formula; space group; theory; remark; ω_max(Γ) [cm^-1]
TaRuO4; I41md; MACE-MPA-0 (machine-learned potential); without LO-TO splitting; 755
HfAgZn; P-62m; MACE-MPA-0 (machine-learned potential); without LO-TO splitting; 177
BaY4In5; P4/mmm; PBEsol; without LO-TO splitting; 155
BaI4; P-1; SevenNet-l3i5 (machine-learned potential); without LO-TO splitting; 139
Pt2Ga2Al; P-3m1; PET-OMAD-S (machine-learned potential); without LO-TO splitting; 315
LaInPo2; Amm2; PBEsol; without LO-TO splitting; 138
Ca2RuZn6; P-3m1; PET-OMAD-S (machine-learned potential); without LO-TO splitting; 226
Ti2RuAl3; P63/mmc; MACE-MPA-0 (machine-learned potential); without LO-TO splitting; 446